{"formula": "PaInGe2", "sg": "P4/mmm", "xc": "r²SCAN", "nearest-neighbour bond length d(In–Ge) [angstrom]": 3.04, "nearest-neighbour bond length d(Pa–Ge) [angstrom]": 3.04}
{"formula": "YTeCl", "sg": "Pmmn", "xc": "r²SCAN+rVV10", "electron effective mass [m_e]": 1.10}
{"formula": "monoclinic La4AgTe2Se", "sg": "P2/m", "xc": "r²SCAN+rVV10", "11 component of the elastic stiffness tensor in Voigt notation [GPa]": 91.1, "12 component of the elastic stiffness tensor in Voigt notation [GPa]": 37.9, "13 component of the elastic stiffness tensor in Voigt notation [GPa]": 49.8, "22 component of the elastic stiffness tensor in Voigt notation [GPa]": 92.0, "23 component of the elastic stiffness tensor in Voigt notation [GPa]": 49.7, "33 component of the elastic stiffness tensor in Voigt notation [GPa]": 79.6}
{"formula": "monoclinic strontium manganite", "sg": "C2/m", "xc": "r²SCAN+U", "effective electron mass at 7° to the ab-plane normal [m_e]": 1.5, "me* (7° from [100]) [m_e]": 6.0, "electron effective mass me* along the b direction [m_e]": 8.0}
{"formula": "K2LaPuSe4", "sg": "P2/m", "xc": "r²SCAN+rVV10", "spontaneous magnetization [T]": 0.24}
{"formula": "Sr2Au2Bi", "sg": "Immm", "xc": "r²SCAN+rVV10", "average Bader charge of Sr [e]": 1.39, "average Bader charge of Au [e]": -1.04, "average Bader charge of Bi [e]": -0.70}
{"formula": "rhombohedral Pd2AgB", "sg": "R3m", "xc": "r²SCAN", "ωp [eV]": 5.66, "RMS Fermi velocity [×10⁵ m/s]": 8.86, "ρλ [×10⁻¹⁶ Ω m²]": 14.2, "smallest intraband plasma frequency [eV]": 5.11, "maximum plasma frequency [eV]": 6.63, "best-axis ρλ [×10⁻¹⁶ Ω m²]": 12.0}
{"formula": "CaPd4As3", "sg": "P4/mmm", "xc": "r²SCAN", "shortest As–As bond length [angstrom]": 2.45, "nearest-neighbour bond length d(Pd–As) [angstrom]": 2.51, "nearest-neighbour bond length d(Ca–As) [angstrom]": 3.26}
{"formula": "Ti6Si2S", "sg": "P-62m", "xc": "r²SCAN", "CIELAB lightness": 77, "redness (a*)": 9, "CIELAB b*": 2, "CIE 1976 a,b chroma": 9}
{"formula": "monoclinic BaCa5Te6", "sg": "C2/m", "xc": "r²SCAN+rVV10", "11 component of the elastic stiffness tensor in Voigt notation [GPa]": 71.0, "12 component of the elastic stiffness tensor in Voigt notation [GPa]": 20.5, "13 component of the elastic stiffness tensor in Voigt notation [GPa]": 27.4, "22 component of the elastic stiffness tensor in Voigt notation [GPa]": 70.8, "23 component of the elastic stiffness tensor in Voigt notation [GPa]": 27.2, "33 component of the elastic stiffness tensor in Voigt notation [GPa]": 64.0}
{"formula": "Ag3Cu4F12", "sg": "C2/m", "xc": "r²SCAN+U", "silver 4d occupation number per atom": 9.7, "centroid of the occupied Ag 4d PDOS (EF = 0) [eV]": -1.66, "copper 3d occupation number per atom": 9.1, "centroid of the occupied Cu 3d PDOS (EF = 0) [eV]": -3.81, "fluorine 2p occupation number per atom": 5.7, "centroid of the occupied F 2p PDOS (EF = 0) [eV]": -4.13}
{"formula": "orthorhombic La2Pd4Zn5", "sg": "Fmmm", "xc": "r²SCAN", "average Bader charge of La [e]": 1.54, "average Bader charge of Pd [e]": -0.84, "average Bader charge of Zn [e]": 0.05}
{"formula": "V6RuGe", "sg": "Pm-3", "xc": "r²SCAN", "average volume per atom [Å³ per atom]": 13.3}
{"formula": "rhombohedral K3Y3TiS8", "sg": "R-3m", "xc": "r²SCAN+rVV10", "computed energy band gap [eV]": 1.53}
{"formula": "Eu4Sb2O", "sg": "I4/mmm", "xc": "r²SCAN+rVV10", "interband part of Im ε(ω) at a photon energy of 3 eV": 9.0, "interband part of Im ε(ω) at a photon energy of 5 eV": 7.1}
{"formula": "K4Np3MoO12", "sg": "Im-3m", "xc": "r²SCAN", "formation energy [eV per atom]": -2.78}